First-principles data

[HSE] K2NiF4-type Ca2GeO4 (space group I4/mmm): formation energy from the elements = -2.5 eV/atom
[r²SCAN] Li3TmCuO4 (space group Pmm2, No. 25): formation energy from the elements = -2.2 eV/atom
[r²SCAN+rVV10] Zn2Os(CN)6 (space group Immm, No. 71): formation energy from the elements = 0.1 eV/atom
[HSE] Ca5As3H (space group P6_3/mcm, No. 193): formation energy from the elements = -1.2 eV/atom
[r²SCAN] InTaS2 (space group P-6m2): formation energy from the elements = -1.0 eV/atom
[r²SCAN] yttrium dodecaboride (space group Fm-3m, No. 225): formation energy from the elements = -0.3 eV/atom
[r²SCAN] Li2MgGeS4 (space group P-42m): formation energy from the elements = -1.1 eV/atom
[r²SCAN] LuCoGa5 (space group P4/mmm, No. 123): formation energy from the elements = -0.4 eV/atom
[HSE] Na2AuP (space group Cmcm, No. 63): formation energy from the elements = -0.5 eV/atom
[r²SCAN] Pt7Sb (space group Fm-3m): formation energy from the elements = -0.1 eV/atom
[r²SCAN] RbK(IO3)2 (space group R3, No. 146): formation energy from the elements = -1.0 eV/atom
[r²SCAN] Li4Rh6PtGe6 (space group Im-3m): formation energy from the elements = -0.5 eV/atom
[r²SCAN] VBe4C3 (space group R-3m): formation energy from the elements = -0.3 eV/atom
[r²SCAN] Cd2PbAs2 (space group P-3m1, No. 164): formation energy from the elements = -0.2 eV/atom
[GGA-PBEsol] KCd2 (space group Fd-3m, No. 227): formation energy from the elements = 0.0 eV/atom
[HSE] K2PdS2 (space group Immm, No. 71): formation energy from the elements = -1.0 eV/atom
[r²SCAN+rVV10] KGaBr4 (space group Ama2): formation energy from the elements = -1.3 eV/atom
[r²SCAN] CuGa2S3Br (space group Cm, No. 8): formation energy from the elements = -0.8 eV/atom
[r²SCAN+rVV10] diniobium pentoxide (space group Cmm2, No. 35), nonmagnetic calculation: formation energy from the elements = -2.9 eV/atom; vs experiment: Nb2O5 (phase not stated): formation enthalpy = -462.96 kcal/mol (298 K)
[r²SCAN+rVV10] LiAuPo (space group P6_3/mmc, No. 194): formation energy from the elements = -0.3 eV/atom
[r²SCAN] Mg2Zn3Si4P9 (space group C2, No. 5): formation energy from the elements = -0.4 eV/atom
[GGA-PBEsol] Y2MgSn (space group Fm-3m, No. 225): formation energy from the elements = -0.5 eV/atom
[r²SCAN+rVV10] Y2ScSi2 (space group P4/mbm, No. 127): formation energy from the elements = -0.8 eV/atom
[r²SCAN+rVV10] Ba(NO2)Cl (space group Pmmn): formation energy from the elements = -1.7 eV/atom